Simulation summary

formula & space group & system & theory & result \\
\hline
Ag2CuAsS4 & C2 & - & HSE06 & calculated band gap 1.4 eV \\
CoNiGe2Si2 & R3m & at 5 GPa & r²SCAN & volumetric strain -3.019 % \\
SeOCl$_{2}$ & P2$_{1}$/m & P = 2 GPa & r2SCAN+rVV10 & calculated band gap 2.8 eV \\
GaAl$_{2}$As$_{3}$ & P3m1 & (0001) biaxial strain, ε = +1.2% & GFN1-xTB (tight binding) & mean atomic volume 23 Å3/atom \\
CoNi$_{3}$ & P$\bar{6}$m2 & (0001) biaxial strain, ε = +0.5% & r2SCAN+rVV10 & mean atomic volume 11 Å3/atom \\
HfO3 & Cmcm & +0.5% biaxial strain in the (010) plane & HSE06+D3(BJ) & calculated band gap 5.2 eV \\
Fe$_{3}$CoN$_{4}$ & P$\bar{4}$3m & (001) biaxial strain, ε = +1.5% & GGA-PBEsol & density of states within about 0.2 eV of the Fermi energy 0.545 states/eV per atom; E$_{strained}$ − E$_{unstrained}$ 3.587 meV/atom; mean in-plane stress (negative in compression) 4.219 GPa \\
orthorhombic Pb4SSeTe2 & Imma, No. 74 & - & GGA-PBEsol & mean atomic volume 30 Å3/atom \\
CeNF & R-3m & on the lattice of ThNF & GGA-PBEsol & compression modulus 61 GPa \\
Y$_{6}$Fe$_{4}$AgAu & I4/mmm & - & MACE-MPA-0 (machine-learned potential) & lowest zone-center optical phonon frequency (negative if imaginary) 44.27 cm^-1 \\
Ge$_{4}$STe$_{3}$ & R3m & - & MACE-MPA-0 (machine-learned potential) & mean atomic volume 27 Å3/atom \\
Nb4CrMoB4 & P4/m & - & MACE-MPA-0 (machine-learned potential) & mean atomic volume 12 Å3/atom \\